## TcBaO₃ (P6₃/mmc, No. 194)
hybrid DFT (HSE06) results
computed Eg^dir: 3.12 eV
density ρ: 6.80 g/cm³
energy relative to the most stable decomposition products: 10 meV atom⁻¹